TiAu4 [I4/m], -0.75% uniaxial strain along [100] / r²SCAN-L / atomic volume: 17.4 Å3/atom
tetragonal H₆Mg₂Sr [P4/mmm], at a pressure of 8 GPa / r²SCAN / lattice parameter a: 3.584 Å / lattice constant c: 7.710 Å / D_calc: 2.386 g/cm3 / average nearest-neighbour interatomic distance: 1.905 Å / shortest Sr–neighbor distance in the first coordination shell: 2.443 Å / longest Sr bond length in the first coordination shell: 2.534 Å
In4LiI5 [R-3m] / HSE / calculated minimum direct energy gap: 1.998 eV / direction-averaged hole mass mh (harmonic mean): 0.309 m_e
hexagonal AlCdY [P6₃/mmc] / HSE / c33: 89.59 GPa / c44: 55.81 GPa / Hill-averaged Poisson ratio: 0.200 / polycrystalline longitudinal elastic wave velocity vl: 4.956 km/s / polycrystalline transverse sound velocity: 3.034 km/s / θD from elastic constants: 350.4 K